Calculated properties

* Ti5Hf2N7 [Immm]: GFN1-xTB (tight binding) bulk elastic modulus 215 GPa
* rubidium tetrafluoroferrate(III) [P4/mmm], +3% biaxial strain parallel to (001), zero out-of-plane strain: r2SCAN meta-GGA (remark: doubtful: the result may have an error that comes from the set-up or the analysis) largest on-site spin moment 3.934 μ_B
* TiSi2C3 [P3m1]: PET-OMat-S (machine-learned potential) heat of formation -0.14 eV per atom
* cuprite cuprous oxide, ε_biax = +1% in the (111) plane: r2SCAN meta-GGA (remark: doubtful: it includes the strain energy of another functional's geometry) E_strained − E_unstrained 1.155 meV per atom
* CsCl-type CoTi: DFT-LDA (remark: doubtful) volume 12.2 Å3/atom
* Ti2ZrGeO8 [P2]: HSE06 hybrid DFT computed min. direct gap 4.269 eV
* BiFe2AlO6 [R3], -1.5% biaxial strain in the (0001) plane: DFT (PBE) electron effective mass m* 1.75 m_0
* V3Ta2Si [P6_3/mmc], +4.5% biaxial strain parallel to (0001), zero out-of-plane strain: r2SCAN meta-GGA average nearest-neighbor distance 2.664 angstrom, minimum first-shell distance around Ta 2.960 angstrom, longest Ta–X distance (X = first-shell neighbor) 3.179 angstrom